First-principles data

Ag2I4Mg in I-42m, #121 by GFN1-xTB (tight binding) → me* 0.51 m_0
ordered FrNa0.25Li0.75Te in I-42m, #121 by DFT (PBEsol) → me* 0.19 m_0
Bi2Ca5O2 in P4/mmm, #123 by DFT (r2SCAN) → me* 0.22 m_0
NaMg2AlSe2S2 in Fmm2 by DFT (PBEsol) → me* 0.24 m_0